Calculated properties

A complex of a N-for-O substitution and an Y-for-Zr substitution in monoclinic ZrO$_{2}$ (charge +3, spin 1/2, on the O site with 3 Zr at a mean 2.09 Å, about C1 symmetry, nucleus: Zr with 7 O at 2.02 to 2.35 Å, 3.15 Å from the atom with the most spin) was studied in r²SCAN on HSE06 geometries (remark: the isotropic part lacks core polarization; in a test radical the isotropic part was over 25% off the all-electron value), where its ⁹¹Zr anisotropic hyperfine coupling constant b (A∥ = a + 2b) equals -2.31 MHz.